Calculations on NaLiSO4 (sodium lithium sulfate) in P1 with HSE06 yield a calculated direct gap Eg^dir of 7.60 eV.
Calculations on SrMgSi in Pnma with r2SCAN yield a heat of formation of -0.47 eV per atom.
Calculations on CsHfF5 in Amm2 with r2SCAN yield a magnetization M of 0.00 μ_B/atom.
With r2SCAN, we obtain for Ba3SnO3Te in P63mc a calculated EP at the smallest direct gap of 0.00 eV.